Computed values

1. Sc4BiTe3 (I4/mmm), Mn substituting for Bi, 1 in 4: PBEsol density of states N(E) averaged over approximately EF ± 0.4 eV 0.589 states/eV per atom
2. CdBi₂ (I4₁22), Ag replacing Cd (Ag_Cd), sublattice concentration 1/8: r2SCAN+SOC density of states N(E) averaged over approximately EF ± 0.4 eV 0.330 states/eV per atom
3. Sc₃Ag₄Ge₂ (P31m), neutral Ag vacancy (V_Ag) (12-fold site), supercell of 27 atoms: r²SCAN mean outward NN displacement Δr around the defect -0.220 Å, largest displacement of a host atom 2.246 Å
4. Ag₁₆Al₁₅Sn (R3m): PBEsol (remark: doubtful) density of states N(E) averaged over approximately EF ± 0.4 eV 0.285 states/eV per atom
5. Sr2Cu (I4/mmm), (100) surface, 9.5 Å film: r2SCAN+D3(BJ) work function 2.96 eV
6. K₂N₂F(010) (C2/m), film 5.7 angstroms in thickness: PBEsol calculated Eg 0.00 eV
7. Au₃Ag₂In (P-6m2), neutral In vacancy (V_In), 24-atom host supercell, chemical potentials taken from the elemental phases: PBEsol+D3(BJ) (remark: doubtful: it includes the strain energy of another functional's geometry) energy of formation 0.89 eV
8. BiSeBr (P63mc), sheet, 4 layers: PBEsol+D3(BJ) (remark: doubtful) electron affinity χ 5.71 eV
9. SrCa₃Zr₄O₁₂ (Pm): r²SCAN (remark: doubtful) hole effective mass (harmonic mean over directions) 2.582 m0
10. Hg₂Ge₂P₃As (C2), S replacing P (S_P) (site 2 of 2), sublattice concentration 1/12: HSE06 (remark: doubtful) energy of substitution 0.41 eV
11. Mg₂Zn₄Se₃Te₃ (Cm), Sb replacing Te (Sb_Te) (next to 4 Zn), sublattice concentration 1/9: HSE06 (remark: doubtful) energy of substitution 2.06 eV
12. CaNi3Sb2 (C2/m): PBEsol+DMFT calculated Eg 0.00 eV
13. CaZrO3 (Cmcm), (010) surface, 20.7 Å film: LDA valence band maximum below the vacuum level 3.45 eV
14. SrCoNi₂ (R-3m): PBEsol cell parameter a 4.007 Å, c 15.39 Å, crystallographic density Dx 6.142 g/cc, average nearest-neighbor distance 2.468 Å, min. internuclear distance 2.334 Å
15. TiMo3C2N2 (P-6m2), neutral Mo vacancy (next to 3 C and 3 N), 32-atom cell: r²SCAN mean outward NN displacement Δr around the defect 0.058 Å, largest displacement of a host atom 0.376 Å
16. V₂AgO₆(100) (P-1), film 13.8 angstroms in thickness: PBEsol+U magnetic moment 0.08 μB/atom
17. Sc₄GeO₈(100) (C2/m), film 10.1 angstroms in thickness: HISS valence band maximum below the vacuum level 10.10 eV
18. Nb₄Mo(110) (I4/m), film 15.4 angstroms in thickness: r²SCAN work function 3.67 eV
19. In8Al2AsPSb8 (C222): PBEsol V/N 31.9 Å3/atom
20. Pb₂PdCl₆(001) (P2₁/c), film 4.0 angstroms in thickness: HISS+SOC calculated Eg 3.81 eV
21. MgPd₃O₆ (Cmmm): PBEsol calculated widest gap in the density of states around EF 0.333 eV, calculated gap between the highest occupied and lowest unoccupied levels 0.333 eV
22. Zr₄Ti₄Cu₃Ag (I4mm): EAM (force field) (remark: doubtful: it relaxed to a cell whose proportions differ from the given one's by over 8%) V/N 17.6 Å3/atom
23. TiWSi(100) (Pnma), film 10.0 angstroms in thickness: r2SCAN+SOC work function 3.28 eV
24. PtSnMoS₆ (P312): r2SCAN+rVV10 formation energy per atom -0.52 eV per atom
25. Ca₄SeTe₃ (Cmmm), P replacing Te (P_Te) (site 2 of 2), x_P = 8.33%: r²SCAN calculated widest gap in the density of states around EF 1.891 eV, calculated gap between the highest occupied and lowest unoccupied levels 0.000 eV
26. Mg₂Rh₃Ge₂(10-11) (R-3m), film 3.6 angstroms in thickness: HSE06 (remark: doubtful: it includes the strain energy of another functional's geometry) surface energy per unit area 1.59 J/m2
27. FeIn2S4 (I-42m), neutral Fe vacancy, 35-atom cell, from the pure elements: r²SCAN energy of formation 1.98 eV
28. TaSn2 (P6422), (0001) surface, 14.8 Å film: HSE06 work function 4.33 eV
29. Mg4AlSn (P4/mmm): PET-MAD-S 1.6 (machine-learned potential) lowest zone-center optical phonon frequency (negative if imaginary) 100.0 cm⁻¹
30. Cs₂RhF₆ (P-3m1): r²SCAN (remark: doubtful: the run may have ended in a false, metastable or unconverged electronic or spin state) largest on-site spin moment 0.684 μ_B
31. RuNiCuAl₂ (I4mm): MVS density of states N(E) averaged over approximately EF ± 0.2 eV 0.415 states/eV per atom
32. In₄AlN₅ (I-4m2): LDA (remark: doubtful: the gap is so narrow that the bands may be crossed or inverted) calculated Eg 0.13 eV